According to GGA-PBEsol, rhombohedral BaYB2O6 (space group R-3) has a density of states within about 0.2 eV of the Fermi level of 0.851 states/eV per atom, a shear modulus (Hill average) of 26.84 GPa, a Young's modulus (Hill average) of 72.26 GPa, an elastic constant C11 of 150.6 GPa, an elastic constant C12 of 65.94 GPa and an elastic constant C13 of 61.20 GPa.

At the DD-RSH-CAM level, tetragonal K2PI5 (space group I4mm) shows a calculated smallest direct gap of 3.384 eV.

According to HSE, TaNiAs (space group P63/mmc) has a bulk modulus of 216 GPa.

At the PET-OMAD-S (machine-learned potential) level, trigonal CGe3Si8 (space group P3m1) shows a bulk modulus of 90 GPa.

According to MS0, orthorhombic TaMoN2 (space group Cmc21) has a density of states within about 0.2 eV of the Fermi level of 0.444 states/eV per atom.

At the r²SCAN level, tetragonal Nb2Pt (space group I4/mcm) ((001)-plane biaxial strain: -0.8%) shows a volume of 17.5 Å³ per atom.

According to rVV10, monoclinic Y2CuAl3 (space group Cm) (remark: doubtful: it includes the strain energy of another functional's geometry) has a formation energy of -0.46 eV per atom.

At the r²SCAN level, tetragonal BaIr2Sb2 (space group I4/mmm) shows a density of states within about 0.2 eV of the Fermi level of 0.514 states/eV per atom, a Drude plasma energy (mean over directions) of 3.888 eV, a Drude plasma energy (in the basal plane) of 3.693 eV, a Drude plasma energy (along c) of 4.252 eV, a resistivity times mean free path, ρλ (mean over directions) of 17.99 10⁻¹⁶ Ω m² and a resistivity times mean free path, ρλ (in the basal plane) of 19.90 10⁻¹⁶ Ω m².